Simulation summary

Compound	Symmetry	System	Functional	Remark	Result
α-Ga2O3	-	interstitial Pd, in the growth that favours it most, with chemical potentials relative to the elements of 0 eV for Pd	r2SCAN with HSE06 band edges	a lower state may be missing; the defect may not keep this charge in a larger cell; not checked against measurements	ΔE_f(q = -1) with the Fermi energy at the VBM 12.24 eV
AlAs	-	interstitial P, in the growth that favours it most, with chemical potentials relative to the elements of -0.24 eV for P	r2SCAN with HSE06 band edges	a lower state may be missing; the guest may have taken a host atom's site; an unsure finite-size correction; not checked against measurements	ΔE_f(q = +3) with the Fermi energy at the VBM 2.39 eV
MgZn3Se4	P-43m	interstitial As, an ordered alloy, in the growth that favours it most, with chemical potentials relative to the elements of 0 eV for As	r2SCAN with HSE06 band edges	a lower state may be missing; the guest may have taken a host atom's site; an unsure finite-size correction; not checked against measurements	ΔE_f(q = +3) with the Fermi energy at the VBM 0.86 eV
B3 AlP	-	substitutional Nb on the Al site, in the growth that favours it most, with chemical potentials relative to the elements of -1.02 eV for Nb and -0.3 eV for Al	r2SCAN with HSE06 band edges	not checked against measurements	ΔE_f(q = +2) with the Fermi energy at the VBM 1.15 eV; ΔE_f(q = +1) with the Fermi energy at the VBM 1.66 eV; ΔE_f(q = 0) with the Fermi energy at the VBM 2.76 eV; ΔE_f(q = -1) with the Fermi energy at the VBM 5.29 eV; midgap formation energy 2.76 eV
cadmoselite (CdSe)	-	substitutional Au on the Cd site, in the growth that favours it most, with chemical potentials relative to the elements of 0 eV for Au and -1.27 eV for Cd	r2SCAN+rVV10 with HSE06 band edges + a polaron self-interaction correction	not checked against measurements	ΔE_f(q = 0) with the Fermi energy at the VBM 1.24 eV; midgap formation energy 1.24 eV
CdI2-type HfS2	-	interstitial Ni, in the growth that favours it most, with chemical potentials relative to the elements of 0 eV for Ni	r2SCAN+rVV10 with HSE06 band edges	a lower state may be missing; not checked against measurements	ΔE_f(q = +2) with the Fermi energy at the VBM -1.87 eV; ΔE_f(q = +1) with the Fermi energy at the VBM -0.80 eV; ΔE_f(q = 0) with the Fermi energy at the VBM -0.07 eV; midgap formation energy -0.07 eV
Si2CN4	Aea2, No. 41	substitutional K on the Si site, with chemical potentials relative to the elements of -1.52 eV for K and -2.98 eV for Si	r2SCAN with HSE06 band edges	the host itself is unstable; the chemical potentials are unsure; not converged with the cell's size; an unsure finite-size correction; not checked against measurements	ΔE_f(q = +3) with the Fermi energy at the VBM 2.69 eV; ΔE_f(q = -3) with the Fermi energy at the VBM 13.36 eV; midgap formation energy 4.70 eV
Al7BN8	Cm, No. 8	interstitial Fe, an ordered alloy, with the pure elements as reservoirs	HSE06	a lower state may be missing; a hybrid suits this metal reservoir poorly; not checked against measurements	ΔE_f(q = -1) with the Fermi energy at the VBM 7.29 eV; ΔE_f(q = -2) with the Fermi energy at the VBM 11.60 eV; ΔE_f(q = -3) with the Fermi energy at the VBM 16.53 eV
cubic SrTiO3	Pm-3m, No. 221	substitutional Ga on the Ti site, with the pure elements as reservoirs	HSE06	a hybrid suits this metal reservoir poorly; not checked against measurements	ΔE_f(q = +1) with the Fermi energy at the VBM 5.56 eV
ordered In0.5Al0.5P	P-4m2, No. 115	substitutional Sn on the P site, in the growth that favours it most, with chemical potentials relative to the elements of 0 eV for Sn and -0.76 eV for P	r2SCAN with HSE06 band edges	the defect may not keep this charge in a larger cell; an unsure finite-size correction; not checked against measurements	ΔE_f(q = +3) with the Fermi energy at the VBM 1.78 eV
bixbyite La2O3	-	substitutional N on the O site, in the growth that favours it most, with chemical potentials relative to the elements of -1.03 eV for N and -4.79 eV for O	r2SCAN with HSE06 band edges	an unsure finite-size correction; not checked against measurements	ΔE_f(q = +5) with the Fermi energy at the VBM -4.82 eV
ferroelectric LiTaO3	-	interstitial Fe, with the pure elements as reservoirs	HSE06	a lower state may be missing; an unsure finite-size correction; a hybrid suits this metal reservoir poorly; not checked against measurements	ΔE_f(q = +6) with the Fermi energy at the VBM -11.43 eV
B4C	Cm, No. 8	substitutional Te on the C site, on the 2a site with 6 B neighbours at a mean 1.74 Å, in the growth that favours it most, with chemical potentials relative to the elements of 0 eV for Te and -0.55 eV for C	r2SCAN with HSE06 band edges	not converged with the cell's size; an unsure finite-size correction; not checked against measurements	ΔE_f(q = +2) with the Fermi energy at the VBM 4.02 eV; midgap formation energy 7.82 eV
cristobalite-like GeSe2	I-42d, No. 122	substitutional Cu on the Ge site, in the growth that favours it most, with chemical potentials relative to the elements of -0.5 eV for Cu and -0.9 eV for Ge	r2SCAN+rVV10 with HSE06 band edges	an unsure finite-size correction; not checked against measurements	ΔE_f(q = -3) with the Fermi energy at the VBM 6.09 eV
ordered Mg0.75Cd0.25Te	P-43m, No. 215	interstitial Li, an ordered alloy, in the growth that favours it most, with chemical potentials relative to the elements of -1.25 eV for Li	r2SCAN+rVV10 with HSE06 band edges	a lower state may be missing; not checked against measurements	ΔE_f(q = +1) with the Fermi energy at the VBM -1.17 eV; midgap formation energy 0.21 eV
ordered Ga0.875Al0.125As	F-43m, No. 216	substitutional Fe on the Ga site, an ordered alloy, on the 24g site with 4 As neighbours at a mean 2.46 Å, in the growth that favours it most, with chemical potentials relative to the elements of -0.04 eV for Fe and -0.73 eV for Ga	r2SCAN with HSE06 band edges	not checked against measurements	ΔE_f(q = 0) with the Fermi energy at the VBM 0.93 eV; ΔE_f(q = -1) with the Fermi energy at the VBM 1.67 eV; ΔE_f(q = -2) with the Fermi energy at the VBM 3.32 eV; midgap formation energy 0.93 eV
Aurivillius-phase SrBi2Ta2O9	Cmc21	Ce on Ta's site, in the growth that favours it most, with chemical potentials relative to the elements of -8.97 eV for Ce and -8.93 eV for Ta	r2SCAN with HSE06 band edges	not checked against measurements	ΔE_f(q = +1) with the Fermi energy at the VBM 1.29 eV; ΔE_f(q = -1) with the Fermi energy at the VBM 3.39 eV; midgap formation energy 1.50 eV
ordered Mg0.5Zn0.5O	Pmc21, No. 26	substitutional W on the Mg site, an ordered alloy, in the growth that favours it most, with chemical potentials relative to the elements of -0.14 eV for W and -2.66 eV for Mg	r2SCAN with HSE06 band edges	the host itself is unstable; the chemical potentials are unsure; not checked against measurements	ΔE_f(q = +2) with the Fermi energy at the VBM -3.09 eV; ΔE_f(q = +1) with the Fermi energy at the VBM 0.37 eV; ΔE_f(q = 0) with the Fermi energy at the VBM 4.21 eV; midgap formation energy 0.78 eV
GaAlSb2	P-4m2	interstitial B, an ordered alloy, in the growth that favours it most, with chemical potentials relative to the elements of 0 eV for B	r2SCAN+rVV10 with HSE06 band edges	a lower state may be missing; the guest may have taken a host atom's site; not checked against measurements	ΔE_f(q = +1) with the Fermi energy at the VBM 2.99 eV; midgap formation energy 3.53 eV
rock-salt PbSe	Fm-3m, No. 225	substitutional Bi on the Se site, in the growth that favours it most, with chemical potentials relative to the elements of 0 eV for Bi and -1.33 eV for Se	r2SCAN+rVV10 with HSE06 band edges	not checked against measurements	ΔE_f(q = -1) with the Fermi energy at the VBM 1.12 eV; midgap formation energy 0.76 eV
MgZnSe2	P-4m2	Br on Se's site, an ordered alloy, in the growth that favours it most, with chemical potentials relative to the elements of -1.92 eV for Br and -1.66 eV for Se	r2SCAN+rVV10 with HSE06 band edges + a hydrogenic model with r2SCAN's band mass	not checked against measurements	ΔE_f(q = 0) with the Fermi energy at the VBM 1.74 eV
c-BN	-	substitutional Br on the N site, in the growth that favours it most, with chemical potentials relative to the elements of -1.08 eV for Br and -2.63 eV for N	r2SCAN with HSE06 band edges	not converged with the cell's size; an unsure finite-size correction; not checked against measurements	ΔE_f(q = +2) with the Fermi energy at the VBM 5.11 eV; midgap formation energy 10.90 eV
rhombohedral Bi2Se3	R-3m, No. 166	substitutional P on the Se site, on the 6c site with 3 Bi neighbours at a mean 2.85 Å, in the growth that favours it most, with chemical potentials relative to the elements of 0 eV for P and -0.73 eV for Se	r2SCAN+rVV10 with HSE06 band edges	not checked against measurements	ΔE_f(q = +4) with the Fermi energy at the VBM 0.82 eV; ΔE_f(q = +3) with the Fermi energy at the VBM 0.92 eV; ΔE_f(q = +2) with the Fermi energy at the VBM 1.30 eV; ΔE_f(q = +1) with the Fermi energy at the VBM 1.06 eV; ΔE_f(q = -1) with the Fermi energy at the VBM 1.22 eV; midgap formation energy 0.81 eV
ordered Ga0.125Al0.875N	Cm, No. 8	substitutional As on the N site, an ordered alloy, on the 2a site with 3 Al + 1 Ga neighbours at a mean 1.91 Å, in the growth that favours it most, with chemical potentials relative to the elements of -0.9 eV for As and -1.3 eV for N	r2SCAN with HSE06 band edges	an unsure finite-size correction; not checked against measurements	ΔE_f(q = +5) with the Fermi energy at the VBM 3.68 eV